DFT results

| compound | symmetry | functional | result |
|---|---|---|---|
| GaCr₃ | R3̄m | HSE06 | theoretical Eg 0.00 eV |
| Na₂SnO₃ (sodium stannate) | C2/c | G0W0@r2SCAN, before the exciton | theoretical fundamental gap from G0W0 without electron–hole interaction 5.37 eV |
| SrGe₃Br₆ | P3m1 | r2SCAN+rVV10 | calculated density 4.12 g/cc; decomposition energy (negative if stable) 62 meV/atom; atomization energy per atom 3.30 eV/atom |
| V₂OSe₂ | I4/mmm | r2SCAN+rVV10 | net magnetic moment μ 0.00 μB per atom |
| V₅K₃Se₁₀ | P1 | PBE | net magnetic moment μ 0.44 μB per atom |
| TiSrTeO₆ | P312 | r2SCAN | net magnetic moment μ 0.00 μB per atom |
| AgGd₂RbS₄ | Cmcm | r2SCAN+rVV10 | formation energy -1.83 eV/atom |
| K5As2 | R-3m | r2SCAN+rVV10 | average volume per atom 34.8 Å³ per atom |
| BaPd3H6 | P6/mmm | r2SCAN | average volume per atom 13.3 Å³ per atom |
| TiOF (titanium(III) oxyfluoride) | Pmn2₁ | r2SCAN | theoretical Eg 0.43 eV |
| LuHBr₂ | P6₃/mmc | r2SCAN+rVV10 | average volume per atom 20.9 Å³ per atom |
| CoAgF₃ | P2₁/m | r2SCAN+U | average volume per atom 12.4 Å³ per atom |